Computed values

According to ωB97M-V//r²SCAN+rVV10, the etch step *HfCl3 + *O + HF(g) + H2O(g) → *HfCl3-F + *O-H + H2O(g) (HF splitting its H-F bond over HfCl3 and O, with H2O as the proton's relay) on chlorinated monoclinic HfO2(-111) holding 2.3 terminal Cl atoms and 6.9 bridging Cl atoms per nm² (in-plane supercell area: 1.31 nm2) (remark: not checked against measurements; a barrierless path may exist; a higher saddle may lie on the way; a lower path may exist; includes the strain of a crowded layer; the products lie above the transition state; the saddle covers only a later part of the step) has an activation barrier (from the start of the path) of 1.12 eV and a transition-state energy (relative to the separated reactants) of 0.25 eV.
At the PBEsol ΔSCF on r²SCAN+rVV10 geometries level, a Cl atom (bonded to B, and to Zn of the surface) of intact adsorbed BCl3 on amorphous InGaZnO4 with 6.9 OH groups/nm² (θ = 0.86 nm⁻²) (remark: not checked against measurements; one small patch, and a learned potential made the glass; the surface is metastable, as it has a lower form; a bond of the surface opens) shows a core-level Cl 2p3/2 binding-energy shift (relative to Cl bonded to B in gaseous BCl3) of -2.92 eV.